Simulation summary

monoclinic ZrO<sub>2</sub>(-111) hydroxylated to 4.5 bridged OH groups/nm², surface Zr atom (bonded to 6 O, and to Br of the adsorbate; 1.5 Å below the adsorbate-free surface's top heavy atom; one of 2 alike) beside the adsorbed product of the step O-H* + ZrBr4 → O-ZrBr3* + HBr, coverage 0.75 per nm²
functional: r²SCAN on r²SCAN+rVV10 geometries
remark: the product may have lower forms
atoms-in-molecules (AIM) charge on Zr in the ground state: 2.63 e
Zr Bader charge (core-hole state, incl. hole charge): 2.67 e
spread of the Zr 3d5/2 initial-state shifts across like atoms (highest minus lowest): 0.28 eV

regular Ge-O bond adjacent to the HfO<sub>2</sub>/Ge(001) interface, 0.0 Å into the Ge from interface 1, the upper (001) face of Ge against HfO2, total charge 0, reaction: Ge-O + H2 → Ge-H + H-O
functional: HISS
remark: one path at one site in one model; the bonds that change differ from those named; an end point may not be fully relaxed; the path dips below its start; not checked against measurements
E<sub>TS</sub> − E<sub>IS</sub>: 1.88 eV

vapor-phase conversion of In(CH<sub>3</sub>)<sub>3</sub> to In(N(CH<sub>3</sub>)<sub>2</sub>)(CH<sub>3</sub>)<sub>2</sub> by protonolysis with HN(CH<sub>3</sub>)<sub>2</sub> (byproduct CH<sub>4</sub>)
functional: PW6B95-D3(BJ)//ωB97X-D3(BJ)
enthalpy change of the reaction at 298 K: -48.3 kJ mol⁻¹

a-InGaO (In:Ga = 3:1), In atom (with a share of the trapped electrons; neighbours O at 2.10, 2.15 and 2.21 Å; nearest metal In at 3.07 Å; 2.59 Å from the defect) at interstitial H (charge -1; as a hydroxyl; nearest metals In at 2.6 Å, In at 2.6 Å, In at 2.9 Å, In at 3.2 Å and In at 3.5 Å)
functional: r²SCAN ΔSCF
remark: not checked against measurements; a learned potential made the glass; metals trap two of the electrons, and in HSE06 such forms are almost never as stable as charge +1; without the cell's charged background, about 0.2 eV higher per unit of positive charge
core-electron binding energy shift ΔCEBE of In 3d from the In mean in the defect-free film: 0.11 eV

Si dangling bond (backed by two O and one Si) with added S near the interface of SiO2 on Si(110), 1.4 Å into the amorphous SiO2 from interface 1
functional: r2SCAN meta-GGA
remark: one site in one model; one charge is only metastable; a lower structure may be missing; the passivant also bonds to other atoms; the same calculation in HSE06 missed its lab check
Fermi energy relative to the Si VBM at which charge states +1 and -1 are equally stable: -0.12 eV
Fermi energy relative to the Si VBM at which charge states 0 and -1 are equally stable: -0.29 eV

anatase TiO2 with 3 B for Ti and 1 interstitial B in 16 formula units, lowest arrangement found, stress-free, space group P1
functional: DD-PBE0 on r²SCAN+rVV10 geometries
remark: not checked against measurements
computed E<sub>g</sub>: 4.39 eV

amorphous InGaZnO_x (In/Ga/Zn molar ratio 1/2/1), O atom (bonded to 1 Ga and 2 Zn; 2.83 Å from the defect) at an O vacancy holding one H (charge +1; as H on metal; the missing O was bonded to 1 In and 2 Ga; nearest metals Ga at 1.6 Å, Ga at 2.8 Å, In at 2.8 Å, In at 2.9 Å and Zn at 3.2 Å)
functional: HSE06 on r²SCAN geometries
remark: such values missed their lab check; a learned potential made the glass
electric quadrupole coupling constant C_Q of the O-17 nucleus: 4.67 MHz

NH<sub>2</sub>/NH<sub>3</sub>-terminated GaN(0001) (3:1 ratio, all surface Ga atoms capped), band of the Ga-N stretch of NH2 bonded to Ga (mixed with the torsion of NH2 bonded to Ga; 11 modes per cell), 1.0 nm² cell
functional: r²SCAN+rVV10
remark: the slab has an unscreened polarization field
minimum harmonic wavenumber among the band's modes: 525 1/cm
harmonic frequency ω of the band's highest-frequency mode: 587 1/cm
harmonic frequency ω seen with the IR field perpendicular to the surface plane: 587 1/cm
harmonic wavenumber for an electric field parallel to the surface: 535 1/cm

CH<sub>3</sub>CH(CH<sub>3</sub>)CH<sub>3</sub> on the Al/Cu-terminated η2-CuAl(001) surface, with a the longest and b the shortest cell axis
functional: RPBE//rev-vdW-DF2
remark: the same calculation in rev-vdW-DF2 missed its lab check
binding energy to the surface (negative if bound): 0.17 eV
formation energy with CH<sub>4</sub>(g) and H<sub>2</sub>(g) as reference states: 2.54 eV

bare Rh(111), recoil ejection of Rh from the surface, kick along the outward normal to the Rh atom, which has 9 Rh-Rh bonds to the surface and is outermost, 0.75 nm² cell at 0 K, one trajectory after a recoil of 7.48 eV
functional: r²SCAN molecular dynamics
restoring force on the rhodium atom at t = 15 fs: 1.76 eV/Å
restoring force on the rhodium atom at t = 30.61 fs: 2.12 eV/Å
restoring force on the rhodium atom at t = 44.8 fs: 2.41 eV/Å
restoring force on the rhodium atom at t = 64.11 fs: 2.42 eV/Å
restoring force on the rhodium atom at t = 83.07 fs: 2.00 eV/Å
restoring force on the rhodium atom at t = 110.9 fs: 1.55 eV/Å

wurtzite Al<sub>0.67</sub>Sc<sub>0.33</sub>N(0001) thin-film capacitor with its top and bottom Mo(110) electrodes shorted together, 8 cation planes thick, ordered alloy with zigzag chains of the rarer cation, bcc Mo strained to fit the film, single domain, with Y in place of all the outermost cations at its top interface, polarized toward the top interface, at the interface that the polarization points away from
functional: r²SCAN+rVV10
remark: not checked against measurements; an interface reacted
2D density of Sc(film)···Mo(electrode) close contacts: 15.7 per nm²
shortest contact distance between film Sc and electrode Mo atoms: 2.75 Å
average Sc(film)–Mo(electrode) contact distance: 3.29 Å

a-GaZnO (Ga:Zn = 5:1), O atom (bonded to 2 Ga and 1 Zn; 2.40 Å from the defect) at an O vacancy holding one H (charge -1; as H on metal; the missing O was bonded to 3 Ga and 1 Zn; nearest metals Ga at 1.6 Å, Ga at 1.7 Å, Ga at 2.3 Å, Zn at 2.6 Å and Ga at 3.4 Å)
functional: r2SCAN meta-GGA
remark: not checked against measurements; a learned potential made the glass; metals trap two of the electrons; without the cell's charged background, about 0.2 eV higher per unit of positive charge; with the core hole its sign may differ
initial-state O 1s core-level binding energy shift relative to the O average in the defect-free film: -0.53 eV
initial-state O 1s core-level binding energy shift relative to the same atom in the defect-free structure: -0.15 eV

N-for-Si substitution in the near-interface region of SiO<sub>2</sub> on polar-oriented 4H-SiC, 0.6 Å into the 4H-SiC from interface 2, the C face, (000-1), of 4H-SiC against SiO2, at a site bonded to 4 C
functional: HSE06 hybrid DFT
remark: one site in one model; includes a wider rearrangement of the stack; this method missed its lab check
+1/0 trap level above the valence band edge of 4H-SiC: 1.86 eV
depth of the +1/0 charge transition level below the conduction band edge of 4H-SiC: 1.27 eV
(+1/0) charge transition level above the VBM of amorphous SiO<sub>2</sub>: 4.21 eV
separation between the amorphous SiO<sub>2</sub> conduction-band edge and the +1/0 trap level, E<sub>C</sub> − E<sub>t</sub>: 3.26 eV
0/-1 trap level above the valence band edge of 4H-SiC: 2.55 eV
depth of the 0/-1 charge transition level below the conduction band edge of 4H-SiC: 0.58 eV

transition state of the gas-phase oxidative addition Rh(acac)(cod) + SiH2Cl2 → Rh(SiH2Cl)(acac)(cod)Cl, singlet path; acac: acetylacetonate, cod: 1,5-cyclooctadiene
functional: ωB97X-D3(BJ)
magnitude of the imaginary vibrational frequency: 60 1/cm
O···Si separation in the additional bonding contact between the reactants: 2.05 Å
Mayer bond order for the additional inter-reactant O-Si bond: 0.40
sum of Hirshfeld charges on the atoms of the first reactant: 0.21 e

the gas-phase reaction [InMe2(OtBu)]2 → 2 InMe2(OtBu)
functional: ωB97M-V//PBE0-D3(BJ)
remark: not checked against measurements
ΔG<sub>r</sub> at 700 K and 1 bar: 74 kJ mol⁻¹

amorphous InGaZnO_x (In/Ga/Zn molar ratio 5/1/3), In atom (with a share of the trapped electrons; neighbours O at 2.16, 2.24, 2.28, 2.31 and 2.34 Å; nearest metal In at 3.15 Å; 1.87 Å from the defect) at an O vacancy (charge 0; the missing O was bonded to 4 In; nearest metals In at 1.8 Å, In at 1.9 Å, In at 1.9 Å, In at 3.6 Å and In at 3.7 Å)
functional: r2SCAN meta-GGA
remark: not checked against measurements; a learned potential made the glass; with the core hole its sign may differ
initial-state In 1s core-level binding energy shift relative to the In average in the defect-free film: 0.44 eV
initial-state In 1s core-level binding energy shift relative to the same atom in the defect-free structure: 0.51 eV

cleavage of the Ge–O bond by aqueous OH⁻ in the Ge(OH)<sub>3</sub>-OGe(OH)<sub>3</sub> cluster model of GeO<sub>2</sub>, 2 further explicit waters, etchant at 1 mol/L, associative path
functional: r²SCAN-D4/SMD//B3LYP-D4
remark: this method missed its lab check; the change with temperature is unreliable
log10 of the Eyring rate constant per bond (s⁻¹) at 80 °C and 1 M etchant: 8.3

single Ag adatom on bare rutile TiO2(110), unreacted with the surface
functional: HSE06+D3(BJ)//r²SCAN+rVV10
remark: the same calculation in r2SCAN+rVV10 missed its lab check; the program warned about an electronic state; depends on the slab's thickness
binding energy relative to the free atom (positive = bound): 0.70 eV

amorphous InGaZnO4 with 6.9 OH per nm², band of the W-O stretch of O bonded to Ga and W (mixed with the Ga-O stretch of O bonded to Ga and W; one mode per cell) at the reacting site before the step O-WF5* + H2O → O-WF4(OH)* + HF (earlier: WF6 binds at O-H and loses F as HF), 1.2 nm² cell
functional: r²SCAN+rVV10
remark: such values missed their lab check in r2SCAN+rVV10; one small patch, and a learned potential made the glass
harmonic normal-mode frequency: 871 1/cm
harmonic band position after H → D exchange: 874 1/cm

diamond cubic Si (space group Fd-3m), Au on Si's site next to Ge on Si's site, charge +1, spin 1, about Cs symmetry, nucleus: Si with 4 Si at 2.34 to 2.36 Å, 3.88 Å from the atom with the most spin, mean of 2 alike
functional: r²SCAN on HSE06 geometries
remark: the ground state is unsure; the isotropic part lacks core polarization
²⁹Si isotropic hyperfine coupling constant: -7.23 MHz
silicon-29 dipolar hyperfine coupling constant (A∥ − A<sub>iso</sub>)/2: -2.06 MHz

Ir interstitial in a-MgSiO<sub>3</sub>, Fermi level at mid-gap
functional: PBEsol on r²SCAN geometries
remark: not checked against measurements; a learned potential made the glass
equilibrium charge state: 0.00 e

hafnium dioxide (HfO<sub>2</sub>) (space group No. 29), (C<sub>O</sub> + C<sub>O</sub>) complex, charge -1, at a 4-fold site of O, C1 symmetry
functional: r2SCAN meta-GGA
C–C bond length at the defect: 1.480 Å
total spin moment m<sub>spin</sub>: 1 μB

amorphous InGaZnO_x (In/Ga/Zn molar ratio 2/1/2), O atom (bonded to 3 In; 3.48 Å from the defect) at an O vacancy holding one H (charge -1; as H on metal; the missing O was bonded to 1 In, 1 Ga and 1 Zn; nearest metals Ga at 1.5 Å, Zn at 1.9 Å, In at 2.0 Å, Zn at 3.4 Å and Zn at 3.7 Å)
functional: r2SCAN meta-GGA
remark: not checked against measurements; a learned potential made the glass; it may ionize in a larger cell; metals trap two of the electrons, and in HSE06 such forms are almost never as stable as charge +1; without the cell's charged background, about 0.2 eV higher per unit of positive charge; with the core hole its sign may differ
initial-state O 1s core-level binding energy shift relative to the O average in the defect-free film: -0.78 eV
initial-state O 1s core-level binding energy shift relative to the same atom in the defect-free structure: -0.08 eV

bare Ru(0001), band of the C-H stretch of CH3 bonded to three Ru (one mode per cell) at the reacting site after the step AlMe2(OiPr) → AlMe(OiPr)* + Me*, 1.0 nm² cell
functional: r²SCAN+rVV10
remark: not checked against measurements; the product may have lower forms
infrared band strength per cell for out-of-plane polarisation: 0.0 km/mol